Calculated properties

r2SCAN gives ScCrF6 (No. 225) a shear modulus of 51 GPa and a Young's modulus of 133 GPa. r2SCAN predicts that RhGaAl (No. 20) has a volume of 16 Å³ per atom.